Crystal & Space group & System & Functional & Remark & Result \\
\hline
Ag2CeK2S4 & C2/m & [001] axis strained uniaxially by -4.5% & DFT-r2SCAN & - & energy relative to the unstrained cell 8.248 meV/atom; uniaxial stress, positive in tension -2.324 GPa \\
Ga6As3P2Sb & Cm & - & DFT-HSE06 & - & calculated band gap 0.83 eV \\
NiAgPd3Al & P-6m2 & - & PET-OMat-S (machine-learned potential) & - & elastic constant C44 2.31 GPa; Poisson's ratio (Hill average) 0.428 \\
UPdPt4 & F-43m & - & vdW-DF-cx & - & volume 16.9 Å³/atom \\
SnInO3 & P-31m & -1.6% biaxial strain parallel to (0001) & DFT-r2SCAN & - & lattice constant a 5.402 Å; lattice constant c 6.698 Å; density 5.523 g/cm³; mean distance to the nearest neighbour 2.012 Å; shortest distance from O to its first shell of neighbours 1.977 Å; longest distance from O to its first shell of neighbours 2.153 Å \\
SnC & P6_3/mmc & - & r2SCAN+rVV10 & - & calculated band gap 0.27 eV \\
MnScBr5 & C2/c & - & PBEsol+DMFT & - & calculated band gap 2.89 eV \\
PbZn2As3 & Cm & - & DFT-r2SCAN & - & density of states within about 0.2 eV of the Fermi level 0.388 states/eV per atom \\
C2H5N7O4 & P21/c & - & CHGNet 0.3.0+D3(BJ) (machine-learned potential) & doubtful: it relaxed to a cell whose proportions differ from the given one's by over 8%; without LO-TO splitting & highest zone-center phonon 3232 cm-1 \\
ordered Ba0.5Ca0.5ZnSn & Imm2 & - & DFT-PBEsol & - & density of states within about 0.4 eV of the Fermi level 0.326 states/eV per atom \\
Li2RbBrCl2 & Immm & - & DFT-HSE06 & doubtful & hole mass (harmonic mean over directions) 1.503 m_e \\
Sn3As2Se6 & P-31m & - & DFT-HSE06 & doubtful: it includes the strain energy of another functional's geometry & formation energy -0.15 eV/atom \\